Q: What does PBE0-D3(BJ) on r2SCAN+rVV10 geometries give for one triplet O2 molecule in densified amorphous SiO2 network (remark: not checked against measurements; the glass is a bond-switching model; the search can miss sites where the gas takes an electron or reacts)?
A: The solution energy at the most stable site (relative to the free gas, negative if bound, median of 5 cells) is 0.03 eV.

Q: What does rev-vdW-DF2 on r2SCAN+rVV10 geometries give for one CO molecule in non-crystalline Si4O5N2 (remark: not checked against measurements; a learned potential made the glass; for the intact gas, which may also react with the glass; in some cells a lower site may be missing)?
A: The solution energy at the most stable site (relative to the free gas, negative if bound, median of 5 cells) is -0.07 eV.